Computed values

cubic Li$_8$Pt$_4$GaSb$_3$ [P$\bar{4}$3m, No. 215]; r2SCAN; density: 8.68 g/cc; energy above the lowest-energy combination of other phases: 33 meV atom⁻¹; cohesive energy E$_c$: 3.58 eV atom⁻¹; density of states at the Fermi energy: 0.33 per eV per atom
BeIn2F4 [P21/c], no spin; r2SCAN; density: 4.24 g/cc; cohesive energy E$_c$: 4.28 eV atom⁻¹
orthorhombic lithium thiocyanate (LiSCN) [Cmcm, No. 63]; r²SCAN+rVV10; density: 1.61 g/cc; energy above the lowest-energy combination of other phases: 208 meV atom⁻¹; cohesive energy E$_c$: 4.67 eV atom⁻¹
Li2V8Au3H7 [I4mm]; PBEsol; density: 8.79 g/cc; density of states at the Fermi energy: 0.54 per eV per atom
tetragonal RbAlBr$_4$ [I4$_1$/a, No. 88]; r2SCAN; density: 3.28 g/cc; energy above the lowest-energy combination of other phases: 18 meV atom⁻¹; cohesive energy E$_c$: 3.21 eV atom⁻¹
tetragonal Hf$_5$AlPb$_2$ [I4/mcm, No. 140]; r²SCAN+rVV10; density: 13.02 g/cc; energy above the lowest-energy combination of other phases: -31 meV atom⁻¹; cohesive energy E$_c$: 5.70 eV atom⁻¹; density of states at the Fermi energy: 0.77 per eV per atom
Mg2Ir3Si [Cmcm], no spin; r2SCAN; density: 11.75 g/cc; cohesive energy E$_c$: 5.50 eV atom⁻¹; density of states at the Fermi energy: 0.38 per eV per atom
orthorhombic copper germanide (Cu$_3$Ge) [Cmmm, No. 65]; r2SCAN; density: 8.35 g/cc; energy above the lowest-energy combination of other phases: 109 meV atom⁻¹; cohesive energy E$_c$: 3.78 eV atom⁻¹; density of states at the Fermi energy: 0.29 per eV per atom